Calculated properties

| crystal | symmetry | case | theory | remark | result |
|---|---|---|---|---|---|
| vacuum-separated ZrO₂ (100) slab containing 4 cation planes and constructed from the non-centrosymmetric orthorhombic structure (space group Pca2_1) | - | polar axis c, in-plane lattice relaxed, with areas as cut, bare | r²SCAN+rVV10 | not checked against measurements | effective coordination number in cation layer 1 (counted from the face with the higher vacuum level) 5.0; effective coordination number in cation layer 2 (counted from the face with the higher vacuum level) 6.6; effective coordination number in cation layer 3 (counted from the face with the higher vacuum level) 6.2; effective coordination number in cation layer 4 (counted from the face with the higher vacuum level) 4.9 |
| C adatom layer on the (101̄5) face of ruthenium | - | 1.35 nm² cell | optB88-vdW//rev-vdW-DF2 | the surface itself rearranges; lies above a mixture of thinner and denser layers in rev-vdW-DF2 | mean formation energy per adsorbate (11.8 per nm², against CH4(g) and H2(g)) 1.58 eV |
| AlH3 adsorbed on Co(0001) | - | - | RPBE//rev-vdW-DF2 | the same calculation in rev-vdW-DF2 missed its lab check; some starts fell apart, so it may be short-lived | adsorption energy (negative if bound) -1.61 eV; formation energy (against Al(s) and H2(g)) -0.32 eV |
| Si-N hydrolysis in Si(NH₂)₃-NH₂ (SiN cluster model, aqueous, F⁻-assisted) | - | 3 further explicit waters, etchant at 1 mol/L, associative path | PBE0-D3(BJ)/SMD//B3LYP-D4 | this method missed its lab check; the change with temperature is unreliable; ωB97M-V's Si-N barriers are far below those from measured etch rates | log10 of the Eyring rate per bond in s⁻¹ (80 °C, 1 mol/L of etchant) -1.9 |
| GaN | - | Cr atom occupying a Ga lattice site, net spin 3 μB at charge 0 and 4 μB at charge -1 | DFT (r2SCAN) | one charge would lose its carrier to a band; such values missed their lab check | emission width at 0 K (hole capture at charge -1) 0.45 eV |
| Cu₂O(100) with bridging OH at an areal density of 5.6/nm², standing in for copper's native oxide | - | reaction O-H* + Ru(tmm)(CO)3 → O-Ru(CO)3(tmm·H)* (Ru(tmm)(CO)3 = tricarbonyl(trimethylenemethane)ruthenium) at a full inhibitor layer of butanethiol (bound by BuSH + OH* → C4H9S* + H2O; 5.6 per nm²), less one molecule per cell,, 1.43 nm² cell | HSE06-D3(BJ)//r²SCAN+rVV10 | not checked against measurements; from a constrained structure, not a true saddle | transition-state energy (relative to the separated reactants) 4.33 eV; activation barrier (from the adsorbed state) 4.86 eV; shift of the transition-state energy by the inhibitor (inhibited less uninhibited surface, each at its best site) 4.02 eV |
| TS1 structure for attack of HF on Si(OH)₂F-OSiH₃ (a molecular model of SiO₂) leading to Si–O cleavage in water | - | no further explicit waters, etchant at 1 mol/L, associative path; at this point: Si-F forms and H transfer | ωB97M-V/SMD//B3LYP-D4 | - | Si-O Wiberg bond order (bond to the leaving group) 0.77; intrinsic atomic orbital charge on the central Si 2.02 e; intrinsic atomic orbital charge on the leaving O -1.01 e; Si-F Wiberg bond order (forming bond) 0.19 |
| C substituting for Si at the Σ9 (221)[1-10] symmetric tilt grain boundary in fluorite CoSi2 | - | one solute atom per 1.27 nm² | DFT (r2SCAN) | not checked against measurements | Rice-Wang change in the work of separation per solute atom (negative if embrittling) (solute left where the cleavage finds it) 0.18 eV; change in the work of separation per area (solute left where the cleavage finds it) 0.02 J/m²; free-surface segregation energy from a substitutional site in bulk CoSi2 (negative if bound) (solute left where the cleavage finds it) -1.06 eV |
| LuPdIn | P-62m | (10-11) top surface, current in that plane and perpendicular to [-12-10], single crystal with fully diffuse surfaces | r²SCAN + a Boltzmann size-effect model | not checked against measurements; its bulk resistivity comes from a calculation that missed its lab check; the phonons aren't converged | square-wire resistivity at 295 K (5 nm wide) 99.6 μΩ cm; square-wire resistivity at 295 K (10 nm wide) 73.5 μΩ cm; square-wire resistivity at 295 K (20 nm wide) 60.6 μΩ cm |
| adsorbed CF₂ on the distorted bare c-TaN(100) surface | - | coverage 0.65 per nm², intact | rev-vdW-DF2 | the thin slab distorts; the surface is metastable, as it has a lower form; at best metastable, as a reacted form is lower in r2SCAN+rVV10 | shortest bond from adsorbate C to surface Ta 2.27 Å |
| ZnO | - | N–N complex (N_{O}–N_{O}), charge +1, spin 1/2, about C1 symmetry, nucleus: Zn with 3 O at 1.95 to 2.00 Å and 1 Zn at 2.57 Å, 5.25 Å from the atom with the most spin | PBEsol on HSE06 geometries | this charge is never the stable one | quadrupole coupling eQVzz/h of ⁶⁷Zn 15.3 MHz; net spin on the atom (in its Voronoi cell) 0.019 electrons |
| clean (110) facet of W | - | reaction toluidine → C7H8N* + H* (by C-H scission; toluidine = p-toluidine), 1.13 nm² cell, gas at 10 Pa | transition-state theory on optB88-vdW//r²SCAN+rVV10 | r2SCAN+rVV10 missed its lab check on sticking probabilities | log10 of the net rate per site in s⁻¹, ignoring competing reactions (150 °C) 4.4; log10 of the net rate per site in s⁻¹, ignoring competing reactions (250 °C) 4.3; log10 of the net rate per site in s⁻¹, ignoring competing reactions (350 °C) 4.3; log10 of the net rate per site in s⁻¹, ignoring competing reactions (450 °C) 4.3 |
| bulk YF3 | Pnma | etch reaction YF3(s) + 3 CH4(g) → Y(CH3)3(g) + 3 HF(g) | r²SCAN+rVV10 | - | overall reaction energy per atom removed 13.11 eV |
| c-BN | - | antisite N on the B sublattice, charge +2, atom: B with 4 N at 1.54 to 1.63 Å, 2.6 Å from the defect | PBEsol ΔSCF on r²SCAN geometries | such values missed their lab check, which had only other elements | core-level B 1s binding-energy shift (relative to the perfect crystal) 1.57 eV |
| step in which adsorbed CH₃NCH₂O and adsorbed O react to give adsorbed CH₃NCHO and adsorbed OH on Cu(111) | - | - | rev-vdW-DF2 | not checked against measurements | reaction energy (each species adsorbed separately) -1.30 eV |
| β-Ga₂O₃ | #12 | Ga interstitial, net spin 1 μB at charge +2 and 0 μB at charge +1 | DFT (r2SCAN) | one charge is never the lowest (negative U); the host also self-traps holes; such energies were too low in their lab check | vertical emission energy if radiative (hole capture at charge +1) 1.52 eV |
| Zr3Al | Pm-3m | Zr vacancy | r²SCAN + defect scattering theory | not checked against measurements | residual resistivity in the dilute limit 29.7 μΩ cm per at.% |
| amorphous ternary oxide containing indium and zinc in a mole ratio of 1 to 2 | - | O atom (bonded to 1 In and 3 Zn; 3.18 Å from the defect) at an O vacancy (charge 0; the missing O was bonded to 2 In and 2 Zn; nearest metals Zn at 1.7 Å, In at 1.8 Å, In at 2.1 Å, Zn at 2.9 Å and Zn at 3.5 Å) | DFT (r2SCAN) | such values missed their lab check; a learned potential made the glass; it may ionize in a larger cell | quadrupole coupling C_Q of ¹⁷O 2.76 MHz; field-gradient asymmetry η 0.22 |
| MeOH adsorbed on Si(100)-(2×1), with one OH and one H on each dimer, and every OH on the same side of the row | - | coverage 0.85 per nm², intact | ωB97M-V//r²SCAN+rVV10 | not checked against measurements | adsorption energy (negative if bound) -0.72 eV |
| surface reaction CH₃CH₂CH₂* → CH₃CHCH₂* + H* on the Si-terminated MnP-type RhSi(011) surface (axes b < a < c) | - | - | rev-vdW-DF2 | - | C-H distance in the transition state (breaking bond) 2.01 Å; magnitude of the transition state's imaginary frequency (rigid slab) 182 cm-1; net Bader charge on the adsorbate in the transition state -0.28 e; zero-point correction to the forward barrier -0.18 eV |
| Gd,Nb-codoped polar orthorhombic ZrO₂ (Pca2₁) with 3.12% Gd and 3.12% Nb on the cation sites | - | stress-free, one quasi-random Zr30GdNbO64 cell, single domain, axis 1 the long one and 3 along the polarization as counted from fluorite | DFT (LDA) | not checked against measurements | elastic constant C44 85 GPa; elastic constant C55 92 GPa; elastic constant C66 128 GPa |
| gaseous B2(OH)4 | - | name: tetrahydroxydiboron | CCSD(T)//ωB97X-D3(BJ) | - | vertical ionization energy 11.04 eV |
| surface reaction MoO(NH₃)Cl₂(ads) → MoO(NH₃)Cl(ads) + Cl(ads) on the Mo/N-terminated (001) plane of β-Mo₂N | - | - | optB88-vdW//rev-vdW-DF2 | this method puts whole depositions too far uphill | reaction energy (each species adsorbed separately) -0.32 eV |
| rutile TiO2 with 1 Y for Ti and 1 Ta for Ti in 8 formula units | - | lowest arrangement found, stress-free, space group Cm, the ideal rutile cell's axes a ≤ b | DFT (LDA) | not checked against measurements | lattice constant a 4.650 Å; lattice constant b 4.650 Å; lattice constant c 3.004 Å; volume per formula unit 32.47 Å³; largest deviation of a cell angle from 90° 1.6 degrees |